Computed values

bare Mo(110), reacted NiCp2 (split into C10H9Ni (on Mo) and H (on Mo)), coverage 0.89 per nm² by r2SCAN on r2SCAN+rVV10 geometries (remark: other products may be lower) -> work function Φ of the adsorbate/substrate system 3.66 eV
bare Cu(111), reacted CdMe2 (split into CH3Cd (on Cu) and CH3 (on Cu)), coverage 1.14 per nm² by r2SCAN on r2SCAN+rVV10 geometries (remark: other products may be lower) -> work function Φ of the adsorbate/substrate system 4.57 eV
pristine platinum (111) substrate, reacted NF3 (split into FN (on Pt) and 2 × F (on Pt)), coverage 0.94 per nm² by r2SCAN on r2SCAN+rVV10 geometries (remark: other products may be lower) -> work function Φ of the adsorbate/substrate system 6.49 eV